DFT results

PBEsol gives Al3As2B2P3 in R3m, #160 an orientationally averaged effective hole mass (harmonic average) of 0.340 m₀.

r2SCAN gives B3BaLiN6Pb3 in R-3m, #166 an orientationally averaged effective hole mass (harmonic average) of 0.428 m₀.

WC gives LiNaPb2S3 in Cm, #8 (remark: doubtful) an orientationally averaged effective hole mass (harmonic average) of 1.506 m₀.

r2SCAN gives hexagonal Ga2S3 in P61, #169 an orientationally averaged effective hole mass (harmonic average) of 0.990 m₀.

GLLB-SC predicts that BeCdHgSe3 in P3m1 (+1% biaxial strain in the (0001) plane, other dimensions held) has an orientationally averaged effective hole mass (harmonic average) of 0.222 m₀.

r2SCAN+D3(BJ) gives CO2 in P42/mnm, #136 (pressurized to 1.5 GPa) (remark: doubtful: two programs disagree under rVV10) an orientationally averaged effective hole mass (harmonic average) of 2.518 m₀.

GLLB-SC predicts that Na2Ta2Se3S in P3m1 (+2% biaxial strain in the (0001) plane) has an orientationally averaged effective hole mass (harmonic average) of 0.785 m₀.

WC predicts that Hf2O8Pb2Zr in C2/m, #12 (pressurized to 10 GPa) has an orientationally averaged effective hole mass (harmonic average) of 0.732 m₀.

r2SCAN+D3(BJ) gives NaNbO3 in Pm-3m (at 4 GPa) (remark: doubtful) an orientationally averaged effective hole mass (harmonic average) of 1.557 m₀.

PBEsol predicts that Zn2Si2P3As in C2 has an orientationally averaged effective hole mass (harmonic average) of 0.240 m₀.

r2SCAN gives MgCd3Zn2Te6 in Cm an orientationally averaged effective hole mass (harmonic average) of 0.312 m₀.

LDA predicts that Ag6NbS8Ta in P-4m2, #115 has an orientationally averaged effective hole mass (harmonic average) of 0.791 m₀.

PBEsol predicts that ScGa6As7 in R3m has an orientationally averaged effective hole mass (harmonic average) of 0.183 m₀.

PBEsol gives Ba2GaInO5 in Cm, #8 (under biaxial strain of +1% in the (001) plane) (remark: doubtful) an orientationally averaged effective hole mass (harmonic average) of 4.300 m₀.

r2SCAN predicts that BaCa5O6 in C2/m, #12 (lattice fixed to that of BaSr5O6) (remark: doubtful) has an orientationally averaged effective hole mass (harmonic average) of 1.000 m₀.

PBEsol gives Cd4Mg3S6Se in R3m, #160 an orientationally averaged effective hole mass (harmonic average) of 0.446 m₀.